Simulation summary

## ordered MoS0.5Se1.5 (P-3m1), P-3m1 order with 20% unlike pairs
HSE06 results
remark: doubtful: it includes the strain energy of another functional's geometry
energy difference ΔE with respect to the P3m1 ordered configuration: 0.938 meV atom⁻¹